r2SCAN gives Li3EuMnN3 (space group R-3) a m(Eu) of 6.57 μB and a m(N) of -0.04 μB.

r²SCAN+U predicts that VF3 (space group P21/c) has a m(V) of 1.53 μB.

r²SCAN+U predicts that Na2NiRh3F12 (space group R-3m) has a m(Ni) of 1.75 μB and a m(Rh) of -0.24 μB.

r²SCAN+rVV10 predicts that Cs2LiNpBr6 (space group Fm-3m) has a m(Np) of 3.73 μB.

r2SCAN gives FeNi2P (space group Pnma) a m(Fe) of 2.90 μB and a m(Ni) of 0.18 μB.

r2SCAN predicts that CeCr4Se8 (space group R-3m) has a m(Ce) of 0.63 μB.

r2SCAN gives Mn2VGe (space group P4/mmm) a m(Mn) of 3.45 μB, a m(V) of -1.92 μB and a m(Ge) of -0.05 μB.

r²SCAN+U predicts that CsIn2CrF6 (space group Pnnm) has a m(Cr) of 2.43 μB.

r²SCAN+rVV10 predicts that K8AlSb4 (space group Fd-3m) has a m(Sb) of 0.09 μB.

r2SCAN predicts that Ni12CuGe3 (space group P4/mmm) has a m(Cu) of 0.04 μB.

r²SCAN+U gives Rb2Cr(SO4)2·6H2O (space group P21/c) a m(Cr) of 3.17 μB.

r2SCAN predicts that LaMgMnGe2 (space group I-4m2) has a m(La) of -0.07 μB, a m(Mg) of -0.03 μB, a m(Mn) of 3.86 μB and a m(Ge) of -0.06 μB.